At the LDA level, CdZn3SeTe2S (Pm) shows a formation energy referenced to the Amm2 phases of CdZn3SeTe3 and CdZn3SeS3 of 24.37 meV/atom and a max. Γ phonon freq. (computed cell) of 286.9 cm⁻¹.